Simulation summary

bare CoSi2(111), ending in a Si-Co-Si trilayer, surface Co atom (bonded to 7 Si, and to Si of the adsorbate; 0.4 Å below the adsorbate-free surface's top heavy atom) beside reacted SiMe2Cl2 (split into C2H6ClSi (on Co) and Cl (on Co and Si)), coverage 0.91 per nm² by r2SCAN+rVV10 (remark: other products may be lower) -> minimum Co–Si bond length 2.20 Å, largest bond length d(Co–Si) 2.48 Å, length of the Co-Si bond to the adsorbed species 2.39 Å